DFT results

According to DD-PBE0 on HSE06 geometries, the (V<sub>O</sub> + Ca<sub>Zr</sub>) complex in monoclinic zirconium oxide (charge -1, spin 1/2, on the O site with 3 Zr at a mean 2.09 Å, about C1 symmetry, nucleus: Zr with 6 O at 2.05 to 2.27 Å, 3.48 Å from the atom with the most spin) (remark: not checked against measurements) has a ⁹¹Zr quadrupole coupling constant C<sub>Q</sub> of -45.7 MHz.